Within ωB97M-V//ωB97X-D3(BJ), the gas-phase dissociation CHF2⁻ → CF2 + H⁻ (remark: not checked against measurements) is found to have a dissociation energy at 0 K of 2.61 eV.
Within ωB97M-V//ωB97X-D3(BJ), the gas-phase dissociation GeCl3Br⁺ → GeCl2Br + Cl⁺ (remark: not checked against measurements) is found to have a dissociation energy at 0 K of 5.89 eV.
Within ωB97M-V//ωB97X-D3(BJ), gas-phase fragmentation of the IrO$_2$(OH)⁻ anion to IrO(OH)⁻ and atomic oxygen (remark: not checked against measurements) is found to have a dissociation energy at 0 K of 4.68 eV.
the gas-phase dissociation HfCl4(thf)⁻ → HfCl3(thf) + Cl⁻ (thf: tetrahydrofuran) was studied in ωB97M-V//ωB97X-D3(BJ) (remark: not checked against measurements), where its dissociation energy at 0 K equals 2.24 eV.
Within ωB97M-V//ωB97X-D3(BJ), the gas-phase dissociation RuCp(CO)⁻ → Ru(CO) + Cp⁻ (remark: not checked against measurements) is found to have a dissociation energy at 0 K of 2.87 eV.
the gas-phase dissociation SiMe3(NC4H8)⁺ → SiMe3⁺ + NC4H8 (ligand: pyrrolidino) was studied in ωB97M-V//ωB97X-D3(BJ) (remark: not checked against measurements), where its dissociation energy at 0 K equals 2.91 eV.
the gas-phase dissociation InMe(OMe)⁻ → InMe + OCH3⁻ was studied in ωB97M-V//ωB97X-D3(BJ) (remark: not checked against measurements), where its dissociation energy at 0 K equals 2.07 eV.
Within ωB97M-V//ωB97X-D3(BJ), the gas-phase dissociation GeMeCl3⁺ → GeMeCl2 + Cl⁺ (remark: not checked against measurements) is found to have a dissociation energy at 0 K of 6.28 eV.
the Cl⁻ + ZrCl$_2$(O$_2$CH) dissociation channel of isolated ZrCl$_3$(O$_2$CH)⁻ was studied in ωB97M-V//ωB97X-D3(BJ) (remark: not checked against measurements), where its dissociation energy at 0 K equals 2.60 eV.
Within ωB97M-V//ωB97X-D3(BJ), the gas-phase dissociation SiPhCl3⁺ → SiPhCl2⁺ + Cl (remark: not checked against measurements) is found to have a dissociation energy at 0 K of 2.25 eV.
the gas-phase dissociation MoOCl(OtBu)⁺ → MoCl(OtBu) + O⁺ was studied in ωB97M-V//ωB97X-D3(BJ) (remark: not checked against measurements), where its dissociation energy at 0 K equals 12.42 eV.
Within ωB97M-V//ωB97X-D3(BJ), the gas-phase dissociation BiH2⁺ → BiH⁺ + H (remark: not checked against measurements) is found to have a dissociation energy at 0 K of 2.01 eV.
Within ωB97M-V//ωB97X-D3(BJ), the reaction MgCl(OH)⁺(g) → Mg(OH)⁺(g) + Cl(g) (remark: not checked against measurements) is found to have a dissociation energy at 0 K of 1.49 eV.
the gas-phase fragmentation of InF$_2$Cl⁺ to F⁺ and neutral InFCl was studied in ωB97M-V//ωB97X-D3(BJ) (remark: not checked against measurements), where its dissociation energy at 0 K equals 10.13 eV.
the gas-phase dissociation SnMe(SiH3)⁻ → SnMe + SiH3⁻ was studied in ωB97M-V//ωB97X-D3(BJ) (remark: not checked against measurements), where its dissociation energy at 0 K equals 2.10 eV.
the gas-phase reaction SnH$_2$(CO)⁻ → SnH$_2$⁻ + CO was studied in ωB97M-V//ωB97X-D3(BJ) (remark: not checked against measurements), where its dissociation energy at 0 K equals -0.04 eV.
the gas-phase dissociation Rh(acac)(C2H4)2⁺ → Rh(C2H4)2⁺ + acac (acac: acetylacetonato) was studied in ωB97M-V//ωB97X-D3(BJ) (remark: not checked against measurements; a ground state's spin is unsure), where its dissociation energy at 0 K equals 3.52 eV.
Within ωB97M-V//ωB97X-D3(BJ), the gas-phase dissociation SiOCl2⁺ → SiCl2 + O⁺ (remark: not checked against measurements) is found to have a dissociation energy at 0 K of 8.53 eV.
the gas-phase dissociation TiCl3(NC4H8)⁺ → TiCl3 + NC4H8⁺ (rearranged) (ligand: pyrrolidino) was studied in ωB97M-V//ωB97X-D3(BJ) (remark: not checked against measurements; the ion is at best metastable), where its dissociation energy at 0 K equals -0.36 eV.
Within ωB97M-V//ωB97X-D3(BJ), the gas-phase fragmentation of SiF$_2$Br⁺ to F⁺ and neutral SiFBr (remark: not checked against measurements) is found to have a dissociation energy at 0 K of 13.55 eV.
Within ωB97M-V//ωB97X-D3(BJ), the gas-phase dissociation SiMe2(OSiH3)⁺ → SiMe2 + SiH3O⁺ (rearranged) (remark: not checked against measurements) is found to have a dissociation energy at 0 K of 4.60 eV.
the gas-phase dissociation SnCl3(OMe)⁺ → SnCl3⁺ + OCH3 was studied in ωB97M-V//ωB97X-D3(BJ) (remark: not checked against measurements), where its dissociation energy at 0 K equals 1.74 eV.
the gas-phase dissociation VBr3⁻ → VBr2 + Br⁻ was studied in ωB97M-V//ωB97X-D3(BJ) (remark: not checked against measurements), where its dissociation energy at 0 K equals 2.75 eV.
the gas-phase dissociation GaMe2(OCH2CF3)⁻ → GaMe(OCH2CF3)⁻ + CH3 was studied in ωB97M-V//ωB97X-D3(BJ) (remark: not checked against measurements), where its dissociation energy at 0 K equals 1.67 eV.
the gas-phase dissociation iPr-amd⁻ → CH3CHNC(CH3)NCH(CH3)2⁻ + CH3 (parent molecule: the neutral radical of the N,N'-diisopropylacetamidinato ligand) was studied in ωB97M-V//ωB97X-D3(BJ) (remark: not checked against measurements), where its dissociation energy at 0 K equals 2.99 eV.
the gas-phase dissociation SnMe3(SiMe3)⁺ → SnMe2(SiMe3) + CH3⁺ was studied in ωB97M-V//ωB97X-D3(BJ) (remark: not checked against measurements), where its dissociation energy at 0 K equals 5.02 eV.
Within ωB97M-V//ωB97X-D3(BJ), the breakup of the free negative ion Ga(OAc)⁻ into separated Ga and OAc⁻ fragments (remark: not checked against measurements; more diffuse functions might bind the anion more; the ion is at best metastable) is found to have a dissociation energy at 0 K of 1.48 eV.
the Cl⁻ + WCl$_4$(OH) dissociation channel of isolated WCl$_5$(OH)⁻ was studied in ωB97M-V//ωB97X-D3(BJ) (remark: not checked against measurements; far from the other functionals), where its dissociation energy at 0 K equals 2.49 eV.
Within ωB97M-V//ωB97X-D3(BJ), the gas-phase dissociation SiCl2(OMe)⁺ → SiCl(OMe)⁺ + Cl (remark: not checked against measurements) is found to have a dissociation energy at 0 K of 4.57 eV.
O atom loss from the rearranged gas-phase SbOCl$_2$⁺ ion to give SbCl$_2$⁺ was studied in ωB97M-V//ωB97X-D3(BJ) (remark: not checked against measurements), where its dissociation energy at 0 K equals 1.99 eV.
Within ωB97M-V//ωB97X-D3(BJ), the gas-phase dissociation MoCl4(OtBu)⁻ → MoCl4⁻ + OtBu (remark: not checked against measurements) is found to have a dissociation energy at 0 K of 3.07 eV.
Within ωB97M-V//ωB97X-D3(BJ), the gas-phase dissociation Rh(Me-amd)(cod)⁻ → Rh(cod) + Me-amd⁻ (Me-amd: N,N'-dimethylacetamidinato, cod: 1,5-cyclooctadiene) (remark: not checked against measurements; the ion is at best metastable) is found to have a dissociation energy at 0 K of 1.82 eV.